formula & case & method & remark & adsorption energy ΔE$_{ads}$ (exothermic negative) [eV] & ΔE$_{ads}$ relative to the clean surface (positive = weaker adsorption) [eV] \\
\hline
F* on Al/Ir-terminated IrAl(110) bearing 11.7 F* per nm² & 1.02 nm² cell & rev-vdW-DF2 & this method missed its lab check on clean surfaces; the surface itself rearranges; the layer rearranges into a lower form than its reference; an adsorbed state may be short-lived; the layer has a lower arrangement that the search missed; may include a further rebuilding of the surface & -4.49 & 0.04 \\